| formula | symmetry | theory | result |
|---|---|---|---|
| In3UI2Br6 | C2/m | r²SCAN+U | distance to the convex hull 87 meV/atom; mass density 4.80 g cm⁻³ |
| AcMo(BO3)2 | R-3 | r²SCAN+U | computed min. direct gap 4.18 eV; computed E_gap with SO coupling 4.00 eV |
| ordered Cs0.75Rb0.25H | I4/mmm | r²SCAN+rVV10 | enthalpy of formation -0.28 eV/atom |
| V13Mo2 | P-1 | r²SCAN | mean atomic volume 13.7 A^3/atom |
| ZnBeSe2 | Cm | HSE06 | computed bandgap 3.50 eV |
| Cs2PdIrO4 | Amm2 | r²SCAN shifted to the HSE06 gap | computed absorption onset relative to the band gap 0.04 eV; direct optical absorption onset E_onset at 10 μm⁻¹ 2.63 eV; direct-transition absorption coefficient α(589 nm) 0.00 per μm; limiting efficiency of a 0.5-micrometre-thick solar cell based on the direct absorption spectrum 9.7 % |
| Cs3Ga4Al5 | I-4m2 | r²SCAN | computed bandgap 0.12 eV |
| La2CuN2 | I4/mmm | r²SCAN | Drude plasma energy ħΩ_p 3.95 eV; √⟨v_F²⟩ 5.86 ×10⁵ m/s; ρ·λ 18.9 ×10⁻¹⁶ Ω m²; minimum plasma frequency 3.53 eV; Drude plasma energy (maximum over directions) 4.15 eV; resistivity scaling figure of merit ρλ for the best axis 17.0 ×10⁻¹⁶ Ω m² |